Simulation summary

DFT (r2SCAN) run on BaAg2Ga5 [Immm] finished: ρλ product along the least favorable axis = 17.7 ×10⁻¹⁶ Ω m²
DFT (r2SCAN) run on Rh4Ir [I4/m] finished: ρλ product along the least favorable axis = 4.00 ×10⁻¹⁶ Ω m²
DFT (r2SCAN) run on NbRh5Zn4 [P4/mmm] finished: ρλ product along the least favorable axis = 19.2 ×10⁻¹⁶ Ω m²
DFT (r2SCAN) run on Ba2Pt4Ga3Bi [P-4m2] finished: ρλ product along the least favorable axis = 67.6 ×10⁻¹⁶ Ω m²
DFT (r2SCAN) run on FeCoAl2 [P4/mmm] finished: ρλ product along the least favorable axis = 13.2 ×10⁻¹⁶ Ω m², transport spin polarisation = -18 %
DFT (r2SCAN) run on SrEu2UO6 [P21/c] finished: ρλ product along the least favorable axis = 247 ×10⁻¹⁶ Ω m², transport spin polarisation = 100 %
DFT (r2SCAN) run on YScMn2Ge2C [Cm] finished: ρλ product along the least favorable axis = 111 ×10⁻¹⁶ Ω m², transport spin polarisation = 5 %
DFT (r2SCAN) run on YAg3Al [P21/m] finished: ρλ product along the least favorable axis = 29.1 ×10⁻¹⁶ Ω m²
DFT (r2SCAN) run on LaSc2Co [P4/mmm] finished: ρλ product along the least favorable axis = 32.9 ×10⁻¹⁶ Ω m², transport spin polarisation = 21 %
DFT (r2SCAN) run on ZrNi8Zn3 [P3m1] finished: ρλ product along the least favorable axis = 16.2 ×10⁻¹⁶ Ω m², transport spin polarisation = 23 %
DFT (r2SCAN) run on Hf4AlC2O [P-6m2] finished: ρλ product along the least favorable axis = 47.2 ×10⁻¹⁶ Ω m²
DFT (r2SCAN) run on La2Pd3ZnP4 [P-4m2] finished: ρλ product along the least favorable axis = 34.9 ×10⁻¹⁶ Ω m²
r²SCAN+rVV10 run on LaY2Te4 [Cmcm] finished: ρλ product along the least favorable axis = 86.0 ×10⁻¹⁶ Ω m²
DFT (r2SCAN) run on TmPdAl [Pnma] finished: ρλ product along the least favorable axis = 26.3 ×10⁻¹⁶ Ω m²
DFT (r2SCAN) run on PdCu6Zn2 [C2/m] finished: ρλ product along the least favorable axis = 11.5 ×10⁻¹⁶ Ω m²
DFT (r2SCAN) run on TiVZn4 [P4/mmm] finished: ρλ product along the least favorable axis = 34.1 ×10⁻¹⁶ Ω m², transport spin polarisation = 2 %
DFT (r2SCAN) run on La2Y3Co2 [C2/m] finished: ρλ product along the least favorable axis = 29.8 ×10⁻¹⁶ Ω m², transport spin polarisation = -18 %
DFT (r2SCAN) run on HfMoN2 [Pnma] finished: ρλ product along the least favorable axis = 31.8 ×10⁻¹⁶ Ω m²
DFT (r2SCAN) run on SrY2Mg3 [P4/mmm] finished: ρλ product along the least favorable axis = 30.2 ×10⁻¹⁶ Ω m²
DFT (r2SCAN) run on La3Ru2Ag [P4/mmm] finished: ρλ product along the least favorable axis = 28.0 ×10⁻¹⁶ Ω m²
DFT (r2SCAN) run on Zr2IrGe2 [P4/mbm] finished: ρλ product along the least favorable axis = 38.6 ×10⁻¹⁶ Ω m²
DFT (r2SCAN) run on Ca2La3Pd4 [P21/c] finished: ρλ product along the least favorable axis = 34.0 ×10⁻¹⁶ Ω m²
DFT (r2SCAN) run on CaSc2Ga6 [P6/mmm] finished: ρλ product along the least favorable axis = 17.6 ×10⁻¹⁶ Ω m²
DFT (r2SCAN) run on Ba2NiRh3Sn4 [P-4m2] finished: ρλ product along the least favorable axis = 58.5 ×10⁻¹⁶ Ω m²